GeMgO2 (space group P4/nmm, no. 129) was studied in rev-vdW-DF2, where its lowest zone-center optical phonon frequency (negative if imaginary) equals -169.7 cm^-1.

hexagonal-diamond Ge (space group P63/mmc, no. 194) was studied in PET-MAD-S 1.6 (machine-learned potential), where its lowest zone-center optical phonon frequency (negative if imaginary) equals 61.00 cm^-1.